{"formula": "ordered Sn0.2Si0.8C", "sg": "P3m1, No. 156", "case": "+1.5% biaxial strain in (0001), no Poisson relaxation", "xc": "GGA-PBEsol", "m_e* [m0]": 0.33}
{"formula": "beta-silicon nitride", "case": "under an applied pressure of 8 GPa", "xc": "GGA-PBEsol", "volumetric change [%]": -3.064}